Compound	Case	Theory	Remark	Electric quadrupole coupling constant C_Q of the O-17 nucleus [MHz]
amorphous InGaZnO4 (cooled at 270 K/ps)	O atom (bonded to 3 In; 2.89 Å from the defect) at an O vacancy holding one H (charge +1; as H on metal; the missing O was bonded to 2 In and 2 Zn; nearest metals Zn at 1.7 Å, Zn at 2.0 Å, In at 2.1 Å, In at 3.0 Å and In at 3.5 Å)	LAK on r²SCAN geometries	such values missed their lab check; a learned potential made the glass	6.26